DFT results

According to LDA, Ca2N2S (C2/c) has a density of states within about 0.4 eV of the Fermi level of 0.498 states/eV per atom.

According to r²SCAN+SOC, AgIn₂LaPt₂ (#66) has a density of states within about 0.4 eV of the Fermi level of 0.584 states/eV per atom.

According to HSE12s, Sn4Se3S3 (P2/m) has a density of states within about 0.4 eV of the Fermi level of 0.312 states/eV per atom.

According to LDA, Ge4Te4SSe3 (Cm) has a density of states within about 0.4 eV of the Fermi level of 0.437 states/eV per atom.

According to optB88-vdW, Ag₂Si₂Yb (#69) has a density of states within about 0.4 eV of the Fermi level of 0.274 states/eV per atom.

According to LDA, F₈InPd₂ (#12) has a density of states within about 0.4 eV of the Fermi level of 0.259 states/eV per atom.

At the r²SCAN+D3(BJ)-ATM level, TiZr2N (Immm) shows a density of states within about 0.4 eV of the Fermi level of 0.672 states/eV per atom.

At the r2SCAN level, Al₃Cd₂La₆Zn (#65) shows a density of states within about 0.4 eV of the Fermi level of 0.733 states/eV per atom, a highest zone-centre vibration of the computed cell of 230.4 cm⁻¹ and an energy of mixing from La2AlCd and La2AlZn in the P4/mmm structure of 5.967 meV/atom.

According to r2SCAN, Ag2FePbS4 (Fmm2) has a density of states within about 0.4 eV of the Fermi level of 0.416 states/eV per atom, a shear modulus (Hill average) of 10.13 GPa, a Young's modulus (Hill average) of 28.51 GPa, a highest zone-centre vibration of the computed cell of 342.0 cm⁻¹, a largest spin moment on one atom of 3.444 μB and a Poisson's ratio (Hill average) of 0.407.

According to HSE06, Ca2CuO3 (Immm) has a density of states within about 0.4 eV of the Fermi level of 0.102 states/eV per atom.

According to r²SCAN+D3(BJ), CdCuMgSe₄Zn (#82) has a density of states within about 0.4 eV of the Fermi level of 0.604 states/eV per atom.

At the WC level, ordered Mg₀.₅Zn₁.₅Pt (#65) shows a density of states within about 0.4 eV of the Fermi level of 0.325 states/eV per atom.